Calculated properties

DFT-PBEsol gives the point defect Ga_Al (9-fold site) in PdAl5 (I4/mcm) (1/40 substitution) a DOS within ~0.4 eV of E_F of 0.275 states/eV per atom. r2SCAN+SOC predicts that the point defect Cl_N in hafnium(III) nitride (P63/mmc) (1/16 substitution) has a DOS within ~0.4 eV of E_F of 0.220 states/eV per atom. vdW-DF-cx gives BaAu2In (R-3m) a DOS within ~0.4 eV of E_F of 0.531 states/eV per atom. LAK predicts that MgScAu4Al2 (R-3m) has a DOS within ~0.4 eV of E_F of 0.353 states/eV per atom. GAM predicts that Ta2CuAl5 (P4/mmm) has a DOS within ~0.4 eV of E_F of 0.492 states/eV per atom. DFT-PBEsol gives TiRuO4 (P21/c) a DOS within ~0.4 eV of E_F of 0.538 states/eV per atom. DFT-HSE06 gives the neutral point defect V_Ir in NbIrCo4 (F-43m) (24-atom supercell) (remark: doubtful: the run may have ended in a false, metastable or unconverged electronic or spin state) a DOS within ~0.4 eV of E_F of 0.396 states/eV per atom, a spin polarization P close to the Fermi level of -18.97 %, a net spin magnetization integrated over the cell of 27.19 μB and a highest spin moment of any atom of 2.048 μB. HSEsol gives Sc6Ag5Cu (Immm) a DOS within ~0.4 eV of E_F of 0.572 states/eV per atom. DFT-PBEsol predicts that the point defect Al_Ge (site 1 of 3) in Ti3Nb3Ge4 (C2) (1/12 substitution) has a DOS within ~0.4 eV of E_F of 0.467 states/eV per atom. BLYP predicts that Ba6NiCu (P-31c) has a DOS within ~0.4 eV of E_F of 0.727 states/eV per atom. DFT-HSE06 gives a neutral La vacancy (14-fold site) in La5Ag2Zn (I4/mcm) (32-atom cell) a DOS within ~0.4 eV of E_F of 0.923 states/eV per atom. DFT (LDA) gives ZrNiGe2 (P4/nmm) a DOS within ~0.4 eV of E_F of 0.649 states/eV per atom. mBEEF predicts that Ti3Nb3Rh4Cu4Al2 (Fmm2) has a DOS within ~0.4 eV of E_F of 0.743 states/eV per atom. DFT-r2SCAN gives Nb2Ir9Rh (P4/mmm) a DOS within ~0.4 eV of E_F of 0.753 states/eV per atom. BEEF-vdW predicts that the point defect Ni_Co in a sheet of cobalt(IV) oxide (1/12 substitution) has a DOS within ~0.4 eV of E_F of 0.730 states/eV per atom, a spin polarization P close to the Fermi level of -66.75 %, a net spin magnetization integrated over the cell of 11 μB and a highest spin moment of any atom of 0.755 μB. optB86b-vdW predicts that L12 NbRu3 has a DOS within ~0.4 eV of E_F of 1.116 states/eV per atom. DFT-r2SCAN predicts that the neutral point defect V_Ti (site 3 of 5) in Ti12InSn3 (Pmmm) (32-atom supercell) has a DOS within ~0.4 eV of E_F of 1.379 states/eV per atom. r2SCAN+SOC predicts that the neutral point defect Pt_In in ZrPtPdIn (F-43m) (32-atom supercell) has a DOS within ~0.4 eV of E_F of 0.540 states/eV per atom. DFT (LDA) predicts that Ru3Cu2Al5 (P2/m) has a DOS within ~0.4 eV of E_F of 0.295 states/eV per atom. DFT-PBEsol predicts that P substituting for Si (site 2 of 6) in GeSi3C3Sn (P3m1) (5.56% P) has a DOS within ~0.4 eV of E_F of 0.197 states/eV per atom. DFT-PBEsol gives the neutral point defect V_Bi (site 1 of 2) in Y4GeBi2Te (P2/m) (32-atom supercell) a DOS within ~0.4 eV of E_F of 0.308 states/eV per atom. HSE12s gives the point defect Co_Rh in RhPtGe2 (Pmn21) (1/8 substitution) a DOS within ~0.4 eV of E_F of 0.146 states/eV per atom. SOGGA11 gives the point defect N_Se in B1 scandium monoselenide (1/16 substitution) a DOS within ~0.4 eV of E_F of 0.606 states/eV per atom. DFT-HSE06 gives the point defect Sn_As in SbAs2Se6 (C2/c) (1/8 substitution) a DOS within ~0.4 eV of E_F of 0.189 states/eV per atom.